DFT results

HfPd$_5$Sn in P4/mmm was studied in DFT (r2SCAN), where its unscreened plasma energy of free electrons equals 2.87 eV, its least unscreened plasma energy over polarisations equals 2.76 eV, its lowest plasmon equals 9.79 eV, its sunlight absorbed by an opaque piece equals 42 %, its daylight through a 10 nm film equals 13 % and its width of hyperbolic range equals 0.00 eV. Mn2Hg5 in P4/mbm was studied in DFT (r2SCAN), where its unscreened plasma energy of free electrons equals 4.28 eV, its least unscreened plasma energy over polarisations equals 3.42 eV, its lowest plasmon equals 7.58 eV, its plasmonic quality −ε1/ε2 at 633 nm equals 0.46, its sunlight absorbed by an opaque piece equals 29 % and its daylight through a 10 nm film equals 16 %. Within DFT (r2SCAN), Sc2Pd3Au2 in C2/m is found to have a unscreened plasma energy of free electrons of 3.70 eV, a least unscreened plasma energy over polarisations of 3.21 eV, a lowest plasmon of 10.43 eV, a sunlight absorbed by an opaque piece of 47 %, a daylight through a 10 nm film of 28 % and a width of hyperbolic range of 0.00 eV. Within DFT (r2SCAN), Pd$_3$Cu$_3$In$_2$ in Pmmm is found to have a unscreened plasma energy of free electrons of 5.70 eV, a least unscreened plasma energy over polarisations of 4.70 eV, a plasmonic quality −ε1/ε2 at 633 nm of 0.63, a sunlight absorbed by an opaque piece of 31 %, a daylight through a 10 nm film of 31 % and a width of hyperbolic range of 0.00 eV. Within DFT (r2SCAN), VMnRu2 in P4/mmm is found to have a unscreened plasma energy of free electrons of 4.43 eV, a least unscreened plasma energy over polarisations of 4.32 eV, a lowest plasmon of 10.23 eV, a sunlight absorbed by an opaque piece of 35 %, a daylight through a 10 nm film of 9 % and a width of hyperbolic range of 0.00 eV. Within DFT (r2SCAN), Sc4RuRh3 in I4/mmm is found to have a unscreened plasma energy of free electrons of 4.85 eV, a lowest plasmon of 10.84 eV, a plasmonic quality −ε1/ε2 at 633 nm of 0.52, a sunlight absorbed by an opaque piece of 41 %, a daylight through a 10 nm film of 42 % and a width of hyperbolic range of 0.00 eV. NbAuZnAl in Pmmm was studied in DFT (r2SCAN), where its unscreened plasma energy of free electrons equals 4.56 eV, its least unscreened plasma energy over polarisations equals 4.41 eV, its lowest plasmon equals 16.42 eV, its sunlight absorbed by an opaque piece equals 50 %, its daylight through a 10 nm film equals 31 % and its width of hyperbolic range equals 0.00 eV. Fe2CoCuN in P4/mmm was studied in DFT (r2SCAN), where its unscreened plasma energy of free electrons equals 3.59 eV, its least unscreened plasma energy over polarisations equals 3.31 eV, its lowest plasmon equals 12.65 eV, its sunlight absorbed by an opaque piece equals 49 %, its daylight through a 10 nm film equals 30 % and its width of hyperbolic range equals 0.00 eV.